Simulation summary

When a C dangling bond (backed by three Si) with added F near the interface of nitrided SiO2 on the polar faces of 4H-SiC (1.0 Å into the 4H-SiC from interface 2, the C face, (000-1), of 4H-SiC against nitrided SiO2) is calculated with DFT-HSE06 (remark: one site in one model), the total spin moment in charge state 0 is 0.00 μ_B, the d(F–C), shortest bond of the F atom, q = 0 is 1.427 Å and the IAO partial charge on F (charge state 0) is -0.31 e.
We ran DFT-HSE06 on Zn_Al defect near the interface between amorphous Al₂O₃ and the amorphous InGaZn₄O₇ beneath it (within a-Al₂O₃, 2.1 Å beyond interface 1, first shell of 4 O) (remark: one site in one model) and found that its total spin moment in charge state -1 is 0.00 μ_B, its d(Zn–O), shortest bond of the Zn atom, q = -1 is 1.918 Å and its IAO partial charge on Zn (charge state -1) is 1.54 e.
We ran DFT-HSE06 on an O vacancy near the interface of amorphous ZrO2 on amorphous Al2O3 (5.4 Å into the amorphous ZrO2 from interface 1, at a site bonded to 3 Zr) (remark: one site in one model) and found that its total spin moment in charge state +2 is 0.00 μ_B and its minimum Zr–Zr distance across the vacancy (q = +2) is 3.58 Å.
When an N vacancy near the heterointerface of Al₀.₅Ga₀.₅N grown pseudomorphically on GaN(0001) (depth 6.2 Å in GaN, interface 2 = N-polar (000-1) GaN meeting Al₀.₅Ga₀.₅N, 4 Ga nearest neighbours) is calculated with DFT-HSE06 (remark: one site in one model), the total spin moment in charge state +1 is 0.00 μ_B and the minimum Ga–Ga distance across the vacancy (q = +1) is 3.20 Å.
We ran DFT-HSE06 on an O vacancy close to the o-Hf₀.₅Zr₀.₅O₂(100)/a-SiO₂ heterointerface (site bonded to 1 Hf and 2 Zr, 1.8 Å on the orthorhombic Hf₀.₅Zr₀.₅O₂ side of interface 2) (remark: one site in one model) and found that its total spin moment in charge state +2 is 0.00 μ_B and its minimum Zr–Zr distance across the vacancy (q = +2) is 3.66 Å.
We ran r2SCAN+rVV10 on one Ne atom on free-standing graphene with a ten-atom hole (two fused rings) whose 8 rim atoms each carry one H (in its physisorption well) and found that its total magnetic moment μ_tot (spin contribution) is 0.00 μ_B.
When interstitial H near the interface of amorphous HfO2 on amorphous InGa3Zn2O8 (0.2 Å into the amorphous InGa3Zn2O8 from interface 1, bonded to 1 O at charge +1, bonded to 1 Hf + 1 Zn at charge -1) is calculated with DFT-HSE06 (remark: one site in one model), the total spin moment in charge state -1 is 0.00 μ_B, the d(H–Zn), shortest bond of the H atom, q = -1 is 1.575 Å and the IAO partial charge on H (charge state -1) is -0.43 e.
We ran DFT-HSE06 on a regular Si-Si bond with added N near the interface of nitrided SiO2 on Si(001) (1.2 Å into the Si from interface 1) (remark: one site in one model) and found that its total spin moment in charge state -1 is 0.00 μ_B, its d(N–Si), shortest bond of the N atom, q = -1 is 1.702 Å and its IAO partial charge on N (charge state -1) is -1.10 e.
When the in-layer Ti interstitial defect in free-standing ML 1T-HfS₂ is calculated with DFT-HSE06 (remark: the same atoms are lower as another defect; such sites, shapes and spins missed their lab check), the total magnetic moment (spin only) in charge state +2 is 0.0 μ_B, the shortest Ti–S bond length, charge state +2 is 2.30 Å, the Bader (QTAIM) charge of the Ti atom, q = +2 is 1.55 e, the total magnetic moment (spin only) in charge state +1 is 1 μ_B, the shortest Ti–S bond length, charge state +1 is 2.35 Å and the Bader (QTAIM) charge of the Ti atom, q = +1 is 1.43 e.
We ran DFT-HSE06 on Zr on W's site beside an adatom of H in free-standing monolayer 2H-WS2 (remark: the same atoms are lower as another defect; the spin is unsure; such sites, shapes and spins missed their lab check) and found that its total magnetic moment (spin only) in charge state +1 is 2 μ_B.
When a Ga DB backed by three As atoms near the In₀.₅Ga₀.₅As(110)/Al₂O₃ interface (lower In₀.₅Ga₀.₅As (110) face against Al₂O₃, interface 2, 0.8 Å into In₀.₅Ga₀.₅As) is calculated with DFT-HSE06 (remark: one site in one model), the total spin moment in charge state +1 is 0.00 μ_B, the d(Ga–As), shortest bond of the Ga atom, q = +1 is 2.429 Å and the IAO partial charge on Ga (charge state +1) is 0.24 e.
When Co_Se in free-standing monolayer 2H-WSe₂ is calculated with DFT-HSE06 (remark: may be a broken-symmetry spin state; such sites, shapes and spins missed their lab check), the total magnetic moment (spin only) in charge state 0 is 1 μ_B.
We ran DFT-HSE06 on Sn on In's site beside a vacancy of Se in free-standing monolayer InSe (remark: such sites, shapes and spins missed their lab check) and found that its total magnetic moment (spin only) in charge state 0 is 1 μ_B, its shortest Sn–Se bond length, charge state 0 is 2.67 Å, its Bader (QTAIM) charge of the Sn atom, q = 0 is 0.49 e, its total magnetic moment (spin only) in charge state -1 is 0.0 μ_B, its shortest Sn–Se bond length, charge state -1 is 2.69 Å and its Bader (QTAIM) charge of the Sn atom, q = -1 is 0.52 e.
We ran DFT-HSE06 on Sn_Ga with added H near the a-HfO₂/a-InGaZnO₄ interface (d_int = 6.2 Å (in a-InGaZnO₄, from interface #1)) (remark: one site in one model) and found that its total spin moment in charge state +1 is 1 μ_B and its largest atomic Hirshfeld spin population, on Sn, charge state +1 is 0.32 μ_B.
We ran DFT-HSE06 on a Si dangling bond (Si_3≡Si•) with added H near the HfO₂/Si(001) interface (distance from interface 1 0.6 Å, within Si, upper (001) face adjoining HfO₂) (remark: one site in one model) and found that its total spin moment in charge state 0 is 0.00 μ_B.
When H_i near the HfO₂/SiO₂/Si₀.₇₅Ge₀.₂₅(001) interface (Si₀.₇₅Ge₀.₂₅ strained to Si) (0.6 Å into the amorphous SiO2 from interface 4, the lower (001) face of Si0.75Ge0.25 against SiO2, bonded to 2 Si at charge +1, bonded to 1 Si at charge -1) is calculated with DFT-HSE06 (remark: one site in one model; its depth differs with its charge), the total spin moment in charge state -1 is 0.00 μ_B, the d(H–Si), shortest bond of the H atom, q = -1 is 1.562 Å and the IAO partial charge on H (charge state -1) is -0.23 e.
We ran DFT-HSE06 on a Si dangling bond (backed by two Si and one Ge, a model of the Pb1 centre) near the interface of SiO2 on Si0.75Ge0.25(001) strained to Si (1.0 Å into the Si0.75Ge0.25 from interface 1) (remark: one site in one model) and found that its total spin moment in charge state 0 is 1 μ_B, its d(Si–Si), shortest bond of the Si atom, q = 0 is 2.317 Å, its IAO partial charge on Si (charge state 0) is -0.09 e and its largest atomic Hirshfeld spin population, on Si, charge state 0 is 0.57 μ_B.
When V_O + H near the interface of a-HfO₂ on a-SiO₂ (d_int = 0.3 Å (in a-HfO₂, from interface #1)) is calculated with DFT-HSE06 (remark: one site in one model), the total spin moment in charge state +1 is 0.00 μ_B, the d(H–Si), shortest bond of the H atom, q = +1 is 1.493 Å and the IAO partial charge on H (charge state +1) is -0.22 e.
When N vacancy near the amorphous Al₂O₃/amorphous Si₃N₄ interface (z = 0.2 Å into a-Si₃N₄ (z = 0 at interface 2), bonding neighbors: 2 Al, 2 Si) is calculated with DFT-HSE06 (remark: one site in one model), the total spin moment in charge state +1 is 0.00 μ_B and the shortest Si-Al distance across the vacancy in charge state +1 is 2.51 Å.
We ran HSE06-D3(BJ) on r2SCAN+rVV10 geometries on one C atom on free-standing monolayer h-BN with a single N vacancy (the relaxed defect's two sides differ, and one is called the upper, where it lands from below) and found that its total magnetic moment μ_tot (spin contribution) is 1 μ_B and its computed Γ-point band gap (71-atom sheet supercell) is 2.12 eV.
When S-for-Pd substitution in suspended single-layer penta-PdS₂ is calculated with DFT-HSE06 (remark: such sites, shapes and spins missed their lab check), the total magnetic moment (spin only) in charge state +1 is 1 μ_B, the total magnetic moment (spin only) in charge state 0 is 0.0 μ_B and the total magnetic moment (spin only) in charge state -1 is 1 μ_B.
When H interstitial close to the Si(001)/Si₄O₅N₂ interface (2.5 Å from interface 2 into the Si, q = +1: bonded to 2 Si, q = -1: bonded to 1 Si) is calculated with DFT-HSE06 (remark: one site in one model), the total spin moment in charge state 0 is 1 μ_B, the d(H–Si), shortest bond of the H atom, q = 0 is 1.615 Å, the IAO partial charge on H (charge state 0) is -0.09 e and the largest atomic Hirshfeld spin population, on Si, charge state 0 is 0.36 μ_B.
We ran DFT-HSE06 on Ta_W in free-standing monolayer Janus 2H-WSSe (remark: the spin is unsure; such sites, shapes and spins missed their lab check) and found that its total magnetic moment (spin only) in charge state +1 is 2 μ_B.
We ran DFT-HSE06 on O on Sb's site in free-standing monolayer antimonene (buckled honeycomb) (remark: such sites, shapes and spins missed their lab check) and found that its total magnetic moment (spin only) in charge state -1 is 0.0 μ_B, its shortest O–Sb bond length, charge state -1 is 2.01 Å and its Bader (QTAIM) charge of the O atom, q = -1 is -1.25 e.